crystal; symmetry; functional; remark; average electron effective mass [m0]
CsSnFBr₂; P2₁/m, monoclinic; optB88-vdW; -; 0.56
Li₃Ba₂TaN₄; C2/c, monoclinic; LAK; -; 0.98
K3RbAl4As4O2; P1; r2SCAN; -; 0.34
La₃AuS₆; P1̄, triclinic; r2SCAN; -; 1.27
Ag₂SnFCl₅; I4mm, tetragonal; r2SCAN; doubtful: it relaxed to a cell whose proportions differ from the given one's by over 8%; 0.44
W₂Mo₃S₅Se₅; Cm, monoclinic; vdW-DF2; doubtful; 0.68
ScBi₃O₆; P2₁/c, monoclinic; PBEsol; -; 0.53
TeAsCl; P3m1, trigonal; MS0; -; 0.22
spinel Sn3N4; Fd-3m; AM05; -; 0.10
CsMgP; P4/nmm, tetragonal; HSE06; -; 0.41
In2AlGaS4; C2; WC; doubtful: the gap is so narrow that the bands may be inverted; 0.25
Ac4Cd4AsP3O4; I4mm; PBEsol; -; 0.27
YAlN₂; Pna2₁, orthorhombic; LDA; -; 0.84
Ba₃CaMg₄P₄H₄; I4mm, tetragonal; r2SCAN; -; 0.54
LiTaNb₂O₈; P1̄, triclinic; r2SCAN; doubtful; 2.32
In₂S₃; Cmc2₁, orthorhombic; rVV10; -; 0.12